Computed values

Au(001)/W2C(111) (ζ-Fe2N type) stack; r2SCAN+rVV10; work of separation: 2.95 J/m^2; W_adh (upper limit 2 × metal surface energy): 2.79 J/m^2; contact angle θ: 0 °; equilibrium interfacial distance d_0: 1.65 angstrom
orthorhombic YAlO3(100) with a TaN(10-10) [P-6m2] overlayer; r2SCAN+rVV10 (remark: this method failed a lab check: work of separation); work of separation: 1.35 J/m^2
hexagonal WS2(0001) with a hexagonal CuI(0001)A overlayer; r2SCAN+rVV10; work of separation: 0.301 J/m^2; shortest interatomic distance across the interface: 2.29 angstrom; interface dipole potential: 0.571 eV
C2/m CuAl(10-1) on Pm-3m KMgF3(100), fit 2; r2SCAN+rVV10 (remark: this method failed a lab check: work of separation); work of separation: 0.650 J/m^2
trigonal CdAs2O6(10-10) with a tetragonal HgCdTe2(100) [zincblende (110)] overlayer; r2SCAN+rVV10; work of separation: 0.472 J/m^2; shortest interatomic distance across the interface: 2.04 angstrom; interface dipole potential: -1.77 eV
orthorhombic BaZnF4(010) with a tetragonal AlInP2(100) [zincblende (110)] overlayer; r2SCAN+rVV10; work of separation: 0.802 J/m^2; shortest interatomic distance across the interface: 1.73 angstrom; interface dipole potential: 1.13 eV
Pbcn W2C(101) on P21/m MoTe2(001); r2SCAN+rVV10; work of separation: 1.89 J/m^2; shortest interatomic distance across the interface: 2.66 angstrom; work function of W2C minus that of MoTe2: -0.478 eV
hexagonal Ti5Si3(10-10) with a hcp Tl(0001) overlayer; r2SCAN+rVV10; work of separation: 2.24 J/m^2; shortest interatomic distance across the interface: 2.79 angstrom; work function of Tl minus that of Ti5Si3: 0.0624 eV